First-principles data

We ran r2SCAN on an O atom (bonded to 1 In and 3 Zn; 3.09 Å from the defect) at an O vacancy holding two H (charge 0; as two H on metals; the missing O was bonded to 1 Ga and 2 Zn; nearest metals Zn at 1.7 Å, Ga at 2.2 Å, Zn at 2.6 Å, Zn at 3.3 Å and Ga at 3.7 Å) in low-density amorphous InGaZnO4 (5.53 g/cm³) (remark: such values missed their lab check; a learned potential made the glass; includes a lasting rearrangement of the glass) and found that its quadrupole coupling C_Q of ¹⁷O is 2.09 MHz and its field-gradient asymmetry η is 0.30.